First-principles data

Compound, Space group, System, lab value, Method, Computed band gap [eV]
RbKSn₂O₃ (rubidium potassium tin oxide), "R3̄m, No. 166", -1% biaxial strain in the (0001) plane, -, HSE06@PBE, 1.58
α-SnS, "Pnma, No. 62", +0.5% uniaxial strain along [001], unstrained SnS (Pnma): band gap = 1.1 eV, HSE, 1.25
intermetallic Ti₃W₄, "Fmmm, No. 69", -1.6% uniaxial strain along [001], -, GGA-PBE, 0.00
Zn₂CdHgSe₄ (zinc cadmium mercury selenide), "P4̄2m, No. 111", -, -, HSE06@PBE, 1.13